Simulation summary

| crystal | space group | system | method | remark | result |
|---|---|---|---|---|---|
| gaseous Ge(OMe)4 | - | name: tetramethoxygermane | binary-encounter-Bethe (BEB) theory on Hartree-Fock orbitals with an ωB97M-V threshold | not checked against measurements | total cross section for ionization by electron impact at 12 eV 0.424 Å²; total cross section for ionization by electron impact at 15 eV 1.78 Å²; total cross section for ionization by electron impact at 20 eV 5.29 Å²; total cross section for ionization by electron impact at 30 eV 11.7 Å²; total cross section for ionization by electron impact at 50 eV 17.7 Å²; total cross section for ionization by electron impact at 70 eV 19.5 Å² |
| CH$_3$CH(CH$_3$)OH(a) → CH$_3$C(CH$_3$)OH(a) + H(a) on the Cu(111) facet | - | - | r2SCAN+rVV10//rev-vdW-DF2 | not checked against measurements | energy of reaction with all species adsorbed separately 0.82 eV |
| amorphous Al2O3 with 7.2 OH per nm² | - | reaction C3H9OSi* + H2O → C3H10OSi + OH* at a full inhibitor layer of (dimethylamino)trimethylsilane (bound by SiMe3(NMe2) + H* → SiC3H9* + C2H7N; 2.7 per nm²), 1.11 nm² cell, gas at 10 Pa | transition-state theory on optB88-vdW//r2SCAN+rVV10 | r2SCAN+rVV10 missed its lab check on layers' densities and losses; a higher saddle may lie on the way; one patch of a glass that a learned potential made; other bonds change too; the slab has a lower form | Arrhenius activation energy E$_a$ with the adsorbed state as initial state, T = 250 °C 1.20 eV; log10 of the forward rate constant from the adsorbed state (s⁻¹) at 250 °C 1.1; log10(k$_{rev}$/s⁻¹) at 250 °C 5.7; log10 of the reactive sticking coefficient at 250 °C -8.8 |
| bare Ru(0001) | - | S atom (in C4H4S; bonded to C, and to 2 Ru of the surface) of reacted thiophene (rearranged), coverage 0.99 per nm² | r2SCAN ΔSCF on r2SCAN+rVV10 geometries | not checked against measurements; other products may be lower | core-level S 2p3/2 binding-energy shift (relative to S bonded to 2 C in gaseous thiophene, after adding the adsorbate-free surface's work function) -2.44 eV; initial-state part of the S 2p3/2 shift (relative to S bonded to 2 C in gaseous thiophene, after adding the adsorbate-free surface's work function) 0.92 eV; final-state (screening) part of the S 2p3/2 shift (relative to S bonded to 2 C in gaseous thiophene, after adding the adsorbate-free surface's work function) -3.36 eV |
| cubic Rh | #225 | randomly distributed C interstitials, 12.0 per 100 lattice sites | r2SCAN on PBEsol geometries | - | rough proportion of the projected density of states (PDOS) at the Fermi energy due to rhodium 100 %; rough proportion of the projected density of states (PDOS) at the Fermi energy due to carbon 0.0 % |
| gaseous Ru(EtCp)Et(CO) | - | name: carbonyl(ethyl)(ethylcyclopentadienyl)ruthenium | binary-encounter-Bethe (BEB) theory on Hartree-Fock orbitals with an ωB97M-V threshold | not checked against measurements; Hartree-Fock's electronic state may differ from DFT's | total cross section for ionization by electron impact at 8 eV 0.144 Å²; total cross section for ionization by electron impact at 10 eV 0.773 Å²; total cross section for ionization by electron impact at 12 eV 2.08 Å²; total cross section for ionization by electron impact at 15 eV 4.49 Å²; total cross section for ionization by electron impact at 20 eV 10.2 Å²; total cross section for ionization by electron impact at 30 eV 19.3 Å² |
| polar o-ZrO$_2$ co-doped on the cation sublattice with Mg (3.12%) and Ta (6.25%) | - | stress-free, one quasi-random Zr29Ta2MgO64 cell | r2SCAN+rVV10 | not checked against measurements | B$_H$ 205 GPa; Hill average of the shear modulus, μ$_H$ 107 GPa |
| SiH$_3$OH(a) → SiH$_2$OH(a) + H(a) on the Mo(110) facet | - | - | rev-vdW-DF2 | this method missed its lab check; it probably has a faster way to split | transition-state energy relative to the adsorbed reactant 0.13 eV; apparent activation energy relative to the gas-phase reactant -2.45 eV |
| SiOCH, modeled as methylated amorphous SiO$_2$ with 2.8 Si-CH$_3$ and 1.4 OH per nm² | - | reaction Hacac → acac* + H* (by O-H scission, opening one of the surface's Si-O bonds; Hacac = acetylacetone (enol)), 1.45 nm² cell, gas at 10 Pa | transition-state theory on HSE06-D3(BJ)//r2SCAN+rVV10 | r2SCAN+rVV10 missed its lab check on sticking probabilities; a lower path may exist; one patch of a glass that a learned potential made; the slab may have a lower form; with estimated vibrations | common logarithm of the net per-site reaction rate in s⁻¹ at 150 °C, competition from other reactions ignored -12.5; common logarithm of the net per-site reaction rate in s⁻¹ at 250 °C, competition from other reactions ignored -10.4; common logarithm of the net per-site reaction rate in s⁻¹ at 350 °C, competition from other reactions ignored -8.9; common logarithm of the net per-site reaction rate in s⁻¹ at 450 °C, competition from other reactions ignored -8.1 |
| pristine W(110) | - | full inhibitor layer of N,N-dimethylaniline (bound by PhNMe2 → C8H10N* + ½ H2), 1.48 nm² cell, 2.0 molecules per nm² | r2SCAN+rVV10 | - | work function φ 2.73 eV |
| Pd3Pb2As | Cmc21 | r2SCAN structure, axes c < b < a | HSE06 + Boltzmann transport with a constant relaxation time | the same calculation in r2SCAN missed its lab check on Hall coefficients for a constant mean free path | initial slope dρ_H/dB of the ordinary Hall resistivity for B ∥ a at 295 K (negative if electron-like) -3.71 ×10⁻¹⁰ m³/C; ordinary R$_H$ (B ∥ b, B → 0, 295 K) -2.32 ×10⁻¹⁰ m³/C; R$_H$ (ordinary, B → 0, B ∥ c, T = 295 K, negative if electron-like) -5.66 ×10⁻¹⁰ m³/C; ordinary Hall coefficient R$_0$ in the weak-field limit at 295 K, averaged over directions (negative for electron-like carriers) -3.89 ×10⁻¹⁰ m³/C |
| monoclinic CuAl | #12 | off-center Cl on the Cu site, the 2a Cu site, cell with β = 125° | RPBE + defect scattering theory | not checked against measurements | direction-averaged residual resistivity per atomic percent in the dilute limit 16.7 μΩ cm per at.% |
| substitutional Mn on Si sites at the (110) twin boundary of MnP-type NiSi | - | most stable site, one solute atom per 0.68 nm² | DFT (r2SCAN) | - | nearest Si neighbour distance from the Mn solute 2.45 Å; nearest Ni neighbour distance from the Mn solute 2.46 Å; q$_{Bader}$ of the Mn solute 0.73 e; μ$_{Hirshfeld}$(Mn solute) 3.70 Bohr magnetons; manganese solute atomic volume from Voronoi analysis 12.7 Å^3 |
| monoclinic GaAl$_7$N$_8$ | #8 | $\mathrm{B_{Ga}}$ center, an ordered alloy | DFT (r2SCAN) | - | Bader charge of the B atom in charge state 0 2.19 e |
| amorphous oxide of In and Zn in the atomic ratio 1:1 | - | O atom (neighbours In at 2.02 Å (which has 4 O), In at 2.04 Å (5 O), In at 2.27 Å (6 O)), defect-free, quenched sample 2, 1 eV broadening, energy scale calibrated to ZnO's measured peak | LAK with a full core hole on r2SCAN geometries | not checked against measurements; a learned potential made the glass | σ$_{peak}$ (O K-edge absorption, 1st of 4 peaks) 0.77 Mb; O K-edge XAS intensity at the top of peak 2 of 4 (as a cross section) 0.60 Mb; σ$_{peak}$ (O K-edge XAS, peak 3 of 4) 0.70 Mb; σ$_{abs}$ at the 4th of 4 O K-edge maxima 0.39 Mb |
| Al-site P at the commensurate Al$_3$Sc(111)/TaN(0001) heterointerface, with TaN in the WC structure type and Ta-terminated | - | one solute atom per 0.87 nm², matched at 1:4 surface cells, rotated by 0°, TaN strained by -1.6% and -1.6% | DFT (PBEsol) | the same calculation in r2SCAN missed its lab check; an idealized interface, with no sites tried inside the TaN; the conductor would break within itself first | Rice-Wang change in work of separation per solute atom, solute on the Al$_3$Sc fracture surface (negative if embrittling) -0.70 eV |
| gas-phase dissociative electron attachment e⁻ + n-C4F9 → n-C3F7⁻ + CF2 | - | parent molecule: nonafluorobutyl radical | r2SCAN-D4//ωB97X-D3(BJ) | not checked against measurements | thermochemical threshold at 0 K 0.62 eV |
| O vacancy in amorphous In–Ga–O with a cation ratio In:Ga of 2:1 | - | 180-atom sample no. 5, Fermi level at the conduction band minimum, against ½O2 | HISS | a learned potential made the glass; not checked against measurements; corrected for the glass's own relaxation | sum of the lowest formation energy and the long-range migration barrier, charge +2 3.09 eV |
| reaction of adsorbed CpTiCl3 with adsorbed AlH$_2$ to give adsorbed CpTiCl2 and AlH$_2$Cl on Al$_3$Ti(110) with Al termination | - | - | r2SCAN+rVV10//rev-vdW-DF2 | the same calculation in rev-vdW-DF2 missed its lab check; may include the slab's own magnetism; only an estimate, as no saddle converged | ΔE‡ from the separately adsorbed reactants 0.35 eV |
| polar orthorhombic (Pca21) Hf$_{0.5}$Zr$_{0.5}$O$_2$ with La on 6.25% of the cation sites and compensating vacancies on 1.56% of the O sites | - | (001) film at 0% biaxial strain, one quasi-random Hf15Zr15La2O63 cell, uniform polarization reversal with oxygen crossing the cation planes, through Pbcm | r2SCAN+rVV10 | this method missed its lab check; real films switch at far lower fields | intrinsic switching field from the maximum slope of the energy path, forward 16.6 MV/cm; homogeneous-switching coercive field from the path's steepest slope, backward 15.9 MV/cm |
| amorphous InGaZnO$_4$ with a low mass density of 4.75 g cm⁻³ | - | O atom (bonded to 2 In and 1 Ga at 1.84 to 2.19 Å), defect-free, quenched sample 4 | HSE06 on r2SCAN geometries | such values missed their lab check; a learned potential made the glass | C_Q (e²qQ/h) of ¹⁷O 5.35 MHz |
| CHCCCHC(ads) → CHCC(ads) + CHC(ads) on C49-TiSi$_2$(021) (Si termination, a < c < b) | - | - | r2SCAN+rVV10//rev-vdW-DF2 | the same calculation in rev-vdW-DF2 missed its lab check; the surface itself rearranges | transition-state energy relative to the adsorbed reactant 1.19 eV |
| a free-standing (111) film of 5 cation layers cut from polar orthorhombic (Pca21) HfO2 | - | polar axis c, at +1.5% biaxial strain, with 1 × (OH⁻ added on the positive face and H⁺ added on the negative face) per 46 Å² cell | r2SCAN+rVV10 | the same calculation in HSE06 missed its lab check; sensitive to the arrangement of H; the k-mesh can miss a band edge | ionisation potential from the bulk valence band maximum at the positively polarised face 7.01 eV; ionization energy from the bulk VBM at the negative polar surface 6.39 eV |
| aqueous [GaF(H2O)5]²⁺ | - | octahedral, singlet | ωB97M-V/SMD//B3LYP-D4 with no outer waters | - | Ga charge in Knizia's intrinsic atomic orbital scheme 1.44 e; IAO partial charge on coordinated F -0.64 e; mean IAO charge of the aqua ligands 0.24 e; IAO charge on the most positive H 0.455 e |
| Al(CH$_3$)F$_2$* dissociation into AlF$_2$* and CH$_3$* on the Al/Ni-terminated NiAl(110) surface | - | - | r2SCAN+rVV10//rev-vdW-DF2 | the same calculation in rev-vdW-DF2 missed its lab check | transition-state energy relative to the adsorbed reactant 0.93 eV; apparent activation energy relative to the gas-phase reactant -1.12 eV |
| the aqueous cleavage of the Si-Sn bond of SiF3-SnH3 (a cluster model of SiGeSn) by water | - | 3 further explicit waters, in pure water, associative path | r2SCAN-D4/SMD//B3LYP-D4 | this method missed its lab check | ΔG(TS4) vs. separated reactants (H transfer, 25 °C) 12.7 kJ mol⁻¹; Gibbs energy ΔG of the post-reactive complex relative to the reactants at infinite separation (25 °C) -76.4 kJ mol⁻¹ |
| Sr_Hf–V_O complex at the 180° (010) domain wall in orthorhombic Pca2_1 HfO$_2$ | - | with the tetragonal pattern reversed and the polar layers in register, which is locally Pbca, charge 0, defect at (0, 0, 0) and (0.25, -0.25, 0.25) of the non-polar parent's cell, 3-fold O site, one defect per 53 Å² of wall | r2SCAN+rVV10 | not checked against measurements | defect–domain-wall binding energy (positive = attractive) 0.111 eV; absolute value of the defect energy difference between the two domains 0.000 eV |
| the gas-phase dissociative ionization e⁻ + CrO2Cl(NH2) → CrO2(NH2) + Cl⁺ + 2 e⁻ | - | - | r2SCAN-D4//ωB97X-D3(BJ) | not checked against measurements; the double hybrid and the other functionals disagree | thermochemical threshold at 0 K 16.51 eV |
| orthorhombic Pd$_2$PbBi | #36 | r2SCAN structure, axes b < a < c | r2SCAN + spin-orbit coupling | - | ⟨v$_F$⟩ 5.77 ×10⁵ m/s |
| 4H-SiC | #186 | $\mathrm{N_{C}}$ center, 4H polytype, hexagonal (h) C site, charge +1 | DFT (PBEsol) | - | N–Si distance to the 4 nearest Si neighbors 1.91 Å; k$_{stretch}$(N–Si) for the 4 nearest Si atoms 4.2 eV/Å² |
| diamond (C) | - | $\mathrm{Cd_{C}}$ center, charge +1, 3 unpaired electrons, no free-carrier scattering, 1e20 defects/cm³ | r2SCAN + T-matrix and Boltzmann transport | this method missed its lab check on dopants that give free carriers; leaves out scattering by the defect's spin or reorientation | lattice thermal conductivity at room temperature with a boundary scattering length of 20 nm 62.2 W/mK; lattice thermal conductivity at room temperature with a boundary scattering length of 100 nm 169 W/mK; lattice thermal conductivity at room temperature with a boundary scattering length of 1000 nm 322 W/mK |
| VSi2 | P6222 | stoichiometric crystal | PBEsol + transition-state theory with r2SCAN vibrations | the same calculation in r2SCAN missed its lab check on diffusion in compounds; leaves out a mechanism that could be faster; a lower path may exist | in-plane (basal) diffusion activation energy Q of Si at 300 °C (net atomic transport, not tracer) 2.80 eV; base-10 logarithm of the in-plane (basal) diffusion coefficient of Si for net transport rather than tracer motion, in cm²/s, at 100 °C -39.2; base-10 logarithm of the in-plane (basal) diffusion coefficient of Si for net transport rather than tracer motion, in cm²/s, at 300 °C -26.0; base-10 logarithm of the in-plane (basal) diffusion coefficient of Si for net transport rather than tracer motion, in cm²/s, at 400 °C -22.3 |